Computed values

mBEEF predicts that tetragonal Ni2TaZrGe4 (P4mm, no. 99) (shear strain of +3.6% between the [001] and [100] directions) has an electronic density of states near the Fermi level (within about 0.2 eV) of 0.746 states/eV per atom.
BEEF-vdW gives rhombohedral Tl2Ni3SeS (R3m, no. 160) an electronic density of states near the Fermi level (within about 0.2 eV) of 0.879 states/eV per atom.
vdW-DF predicts that trigonal Pt2SnS2Se4 (P3m1, no. 156) (+2.4% strain applied along the [1-100] axis) has an electronic density of states near the Fermi level (within about 0.2 eV) of 0.114 states/eV per atom.
TASK predicts that tetragonal Al4Mo3 (I4/mmm, no. 139) (at the lattice parameters of Cr3Al4) has an electronic density of states near the Fermi level (within about 0.2 eV) of 0.540 states/eV per atom.
DFT-PBEsol gives monoclinic CoZr4Si4 (C2/m, no. 12) an electronic density of states near the Fermi level (within about 0.2 eV) of 0.395 states/eV per atom.
DFT-HSE06 predicts that HfPd7 (Fm-3m) (at 3 GPa) has an electronic density of states near the Fermi level (within about 0.2 eV) of 0.342 states/eV per atom.
DFT-r2SCAN gives cubic PdMnFe2 (Fm-3m, no. 225) (pressurized to 5 GPa) an electronic density of states near the Fermi level (within about 0.2 eV) of 0.820 states/eV per atom, a ⟨v_F⟩ of 3.217 10⁵ m/s, a spin polarization around the Fermi energy of -67.16 % and a maximum local spin moment of 3.435 Bohr magnetons.
mBEEF gives tetragonal Al4Ga3LiCa2 (P-4m2, no. 115) an electronic density of states near the Fermi level (within about 0.2 eV) of 0.215 states/eV per atom.